First-principles data

Task: estimate the r2SCAN result for intermetallic TiMoPt₂ (space group No. 123).
Answer: Im ε_inter at ħω = 0.5 eV 35, Im ε_inter at ħω = 0.75 eV 37, Im ε_inter at ħω = 1 eV 35, Im ε_inter at ħω = 1.25 eV 41, Im ε_inter at ħω = 1.5 eV 41 and Im ε_inter at ħω = 2 eV 38